First-principles data

GGA-PBEsol gives Cd₂Mg₃STe₄ [R3m, No. 160] a theoretical band gap of 0.7 eV.